Calculated properties

We ran HSE06 (partly with r2SCAN force constants) + T-matrix and Boltzmann transport on a Pt-on-Si substitution (PtSi) in 4H-SiC (4H polytype, hexagonal (h) Si site, charge +2, no free-carrier scattering, 1e20 defects/cm³, averaged over directions) (remark: the same calculation in r2SCAN missed its lab check on dopants that give free carriers; the defect's scattering is probably a little low; from a small supercell, whose images affect the defect strongly) and found that its decrease in the lattice contribution to the thermal conductivity at room temperature is 70 % and its increase in thermal resistivity at room temperature is 5.0 m K/kW.